Formula & Space group & Case & Theory & Remark & Result & measured \\
\hline
Be2GeSe4 & I-4 & (103) surface & r2SCAN+rVV10 & may be polar & surface energy γ 0.71 J/m2 & - \\
rhombohedral Ga2Co4MnZr & R-3m, no. 166 & - & r²SCAN & - & formation energy from the elements -0.29 eV/atom & - \\
rhombohedral ZrSc2Y & R-3m, no. 166 & spin-orbit: if heavy & r2SCAN with the coupling to phonons & - & r2SCAN electronic specific heat coefficient γ, including any spin-orbit correction 31.39 mJ/(mol K²) & - \\
alpha-GeSe & Pnma & - & r2SCAN+rVV10 & - & formation energy from the elements -0.21 eV/atom & formation enthalpy -50.3 kJ/mol, or -0.261 eV/atom (298.15 K, fluorine combustion calorimetry) \\
orthorhombic Pt3LiO6 & Cmmm, no. 65 & - & r²SCAN & the magnetic order is undecided & largest atomic magnetic moment 0.18 μ_B; μ_0M 0.06 T; absolute value of the spin polarization at E_F 53 %; min(E_non-FM) − E_FM 0.6 meV per magnetic atom & - \\
monoclinic W2SnTi2PbO12 & C2, no. 5 & - & r²SCAN & - & calculated minimum direct band gap 1.87 eV & - \\
rhombohedral Pt3La4 & R-3c, no. 167 & - & r²SCAN & - & formation energy from the elements -1.13 eV/atom & - \\
tetragonal Cd4BaLi2 & I4/mmm, no. 139 & - & r²SCAN & - & shear modulus μ 15 GPa; Young's modulus E 40 GPa & - \\
monoclinic VO2F & Cc, no. 9 & - & r2SCAN+U & - & optical permittivity ε_opt 4.87; lowest optic-mode frequency ω_opt,min 86 cm⁻¹; wavenumber of the highest vibrational mode at the Brillouin zone center with TO–LO splitting 1049 cm⁻¹; largest principal refractive index 2.49; maximum principal-axis Born charge Z* for V 7.85 e & - \\
BePt4S5 & P-4m2 & - & HSE & - & calculated energy gap 1.83 eV & - \\
rhombohedral ordered MoTe1.25Se0.75 & R3m, no. 160 & - & r2SCAN+rVV10 & - & net spin moment 0.00 Bohr magnetons per atom & - \\
orthorhombic Cu2SrO3 & Cmmm, no. 65 & - & r2SCAN+U with independent particles and r2SCAN+U's gap, at long wavelengths & - & static birefringence Δn (IPA) 0.942; index of refraction n(λ → ∞) at the independent-particle level 2.45 & - \\
orthorhombic Sn5BaS6 & Pmn2_1, no. 31 & - & HSE & - & calculated energy gap 1.59 eV & - \\
rhombohedral ordered Sb2Te0.5Se2.5 & R3m, no. 160 & - & r2SCAN+rVV10 & - & bulk modulus B_0 34 GPa & - \\
hexagonal Zr2N2Te & P6_3/mmc, no. 194 & - & HSE & - & formation energy from the elements -1.58 eV/atom & - \\
orthorhombic Sn2Pb4Sb2O13 (011) & C222_1, no. 20 & - & r²SCAN & - & surface energy γ 1.09 J/m2 & - \\